First-principles data

| formula | space group | theory | interband spacing to the next-higher band at the electron band edge [eV] | minimum VB1–VB2 splitting over states near the VBM [eV] | hole effective mass in the lightest direction [m_e] | hole effective mass in the heaviest direction [m_e] | abs(E_v↑ − E_v↓) [eV] | VB1–VB2 splitting at the VBM [eV] |
|---|---|---|---|---|---|---|---|---|
| Sr3WO6 | R-3, no. 148 | r2SCAN+rVV10 | 0.26 | 0.00 | 5.16 | 7.07 | 0.00 | 0.09 |